First-principles data

Zn5SeS4 in I-4m2 / r2SCAN meta-GGA / powder d_eff 9.94 pm/V / maximum SHG coefficient d for parallel pump and harmonic polarizations 13.6 pm/V / Miller δ 0.101 pm/V
YBiO4 in P2/c / r2SCAN meta-GGA / volume per atom 13 A^3/atom
Ba4Nb2O9 in P6_3/m, O 1s XPS peak / HSE06 hybrid DFT / core-level binding energy referenced to the VBM 526.24 eV
disodium pentasulfide in Pnma / r2SCAN meta-GGA / effective LO phonon energy ħω_LO 24 meV
Ba3Cu3Sc4O12 in I4/mcm / r²SCAN and HSE06 / strongest IR peak position 447 cm-1 / IR intensity of the most intense mode 3070 km/mol / infrared intensity sum 18876 km/mol / wavenumber of the highest-lying longitudinal polar phonon 703 cm-1
Sr3MgSb2O9 in P-3m1, electron carriers / r²SCAN+SOC / absolute Seebeck coefficient S(T = 900 K) at doping level N = 1e+18 cm⁻³ -485 μV/K / absolute Seebeck coefficient S(T = 900 K) at doping level N = 1e+19 cm⁻³ -290 μV/K / absolute Seebeck coefficient S(T = 900 K) at doping level N = 1e+20 cm⁻³ -120 μV/K
layered LiRhO2 / r2SCAN meta-GGA / calculated energy band gap 1.9 eV
Th2N2Se in P-3m1 / r2SCAN meta-GGA / Frohlich constant for electrons 1.11 / polaron binding energy E_pol (electron) 61 meV / electron-polaron mass m_pol 0.72 mₑ / hole–LO-phonon Fröhlich coupling α_h 1.59 / hole polaron stabilization energy 86 meV / effective LO phonon energy ħω_LO 54 meV
Cd4Te3Se in R3m, p-type transport / r²SCAN+SOC (remark: The undoped crystal's own electrons and holes change the coefficient by 10 μV/K or more up to 10¹⁹ per cm³ at 900 K, and the second set's often at heavier doping and lower temperature too. Those values hang on the gap, and on giving electrons and holes the same relaxation time. r2SCAN usually makes a gap too narrow. HSE06 gives these bands a gap of 0.91 eV) / peak relaxation-time-normalized power factor at 300 K 3.3 ×10¹⁰ W/(m K² s) / peak relaxation-time-normalized power factor at 600 K 11 ×10¹⁰ W/(m K² s) / peak relaxation-time-normalized power factor at 900 K 23 ×10¹⁰ W/(m K² s)
Ag2B2SeS3 in C2, at a temperature of 300 K / r2SCAN meta-GGA / lattice contribution to the thermal conductivity parallel to a 1.4 W/(m K) / lattice thermal conductivity κ_l in the b direction 1.6 W/(m K) / lattice thermal conductivity along [001] 1.5 W/(m K)
MnH2C6O4S in C2/c / r²SCAN+rVV10 / upper limit of the phonon spectrum 3240 cm-1 / mean phonon frequency 790 cm-1 / Debye temperature θ_D from the average phonon frequency 1515 K / widest gap in the phonon density of states 1588 cm-1 / vibrational zero-point energy 146.8 meV per atom / isochoric specific heat capacity (298 K) 0.786 J/g·K
Cd4TeSe3 in Pmm2 / HSE06+SOC / number density of carriers of each sign without doping at 600 K 1.6e+14 cm⁻³ / number density of carriers of each sign without doping at 900 K 1.4e+16 cm⁻³
Ca3SnTe4 in P4/mmm / r²SCAN+rVV10 / 298 K rms displacement ⟨u_c²⟩^(1/2) of calcium atoms 0.110 Å / rms vibrational amplitude of calcium in a direction perpendicular to c at 298 K 0.109 Å / 298 K rms displacement ⟨u_c²⟩^(1/2) of tin atoms 0.128 Å / rms vibrational amplitude of tin in a direction perpendicular to c at 298 K 0.134 Å / 298 K rms displacement ⟨u_c²⟩^(1/2) of tellurium atoms 0.101 Å / rms vibrational amplitude of tellurium in a direction perpendicular to c at 298 K 0.102 Å
CuGaTeS in Cc / r2SCAN meta-GGA / stiffness matrix element C11 116 GPa / stiffness matrix element C12 31.3 GPa / stiffness matrix element C13 54.6 GPa / stiffness matrix element C22 115 GPa / stiffness matrix element C23 54.6 GPa / stiffness matrix element C33 95.7 GPa
beryllium diiodide in I4_1/acd / r²SCAN+rVV10 / nearest-neighbour Be–I distance 2.40 Å
Ba2GeTe2Se2 in P21/m / r²SCAN+rVV10 / average on-site harmonic force constant for barium 55 N/m / average on-site harmonic force constant for germanium 195 N/m / average on-site harmonic force constant for tellurium 69 N/m / average on-site harmonic force constant for selenium 103 N/m
Sr2IrO5 in Pnma / r²SCAN and HSE06 (remark: has imaginary modes) / ε_inf 5.22 / refr. index 2.29 / optical birefringence 0.093 / sub-bandgap reflectance 0.153 / electronic part of the polarisability (α_el) 15.1 Å³ per formula unit / wavenumber of the highest-lying longitudinal polar phonon 775 cm-1
Hg2Mn3O8 in C2/m, at a temperature of 600 K / r²SCAN+U / median free path of the heat carriers 8.4 nm / median group speed of heat-conducting phonon modes 2.5 km s⁻¹ / median τ_ph (heat carriers) 4.3 ps
CsBaVS4 in Pnma / r²SCAN and r²SCAN+rVV10 / ε_inf 4.64 / phonon contribution to the static permittivity 5.00 / refr. index 2.15 / optical birefringence 0.092 / sub-bandgap reflectance 0.134 / electronic part of the polarisability (α_el) 26.5 Å³ per formula unit
MgZn3O4 in Pmn21 / r2SCAN meta-GGA / orientation-averaged linear expansion coefficient α(300 K) 4.4 ppm/K / mean coefficient of linear thermal expansion from 300 to 1000 K 6.0 ppm/K / fully quasi-harmonic thermal expansion coefficient at 300 K 4.4 ppm/K / mean Gruneisen coefficient γ(300 K) 0.66 / thermal pressure coefficient at 300 K 1.8 MPa/K / volumetric expansion from zero-point vibrations relative to the static lattice 0.76 % of volume
MgCdTe2 in R3m / r²SCAN+rVV10 / (s11 + s12) at T = 0 K 14.2 1/TPa / S13 at 0 K -6.03 1/TPa / S33 at 0 K 20.7 1/TPa
Mg3ZnO4 in Pmmm / r2SCAN meta-GGA / strongest IR peak position 382 cm-1 / IR intensity of the most intense mode 1276 km/mol / infrared intensity sum 4885 km/mol / wavenumber of the highest-lying longitudinal polar phonon 687 cm-1
barium squarate in I4/mcm / r2SCAN meta-GGA / strongest IR peak position 1534 cm-1 / IR intensity of the most intense mode 3525 km/mol / infrared intensity sum 7881 km/mol / wavenumber of the highest-lying longitudinal polar phonon 1660 cm-1
Ba2InSbSe5 in Cmc2_1 / HSE06+SOC / σ/τ (undoped, 900 K) 0.00086 ×10¹⁸ per Ω m s